Sr2CdGe2OS6 (P-421m): theory against experiment

Lattice constant c: calculated: DFT-PBEsol 6.145 Å; DFT-HSE06 6.25 Å; optB88-vdW 6.229 Å; rev-vdW-DF2 6.206 Å; HSE06+D3 6.14 Å; MS2 6.235 Å; PBE0 6.247 Å; revPBE+D3 6.167 Å; DFT-r2SCAN 6.242 Å; DFT-PBE 6.276 Å; BEEF-vdW 6.326 Å; DFT (LDA) 6.061 Å; vdW-DF2 6.391 Å; rVV10 6.255 Å | expt.: 6.208 Å (tetragonal); 6.18 Å (tetragonal); 6.198 Å (tetragonal)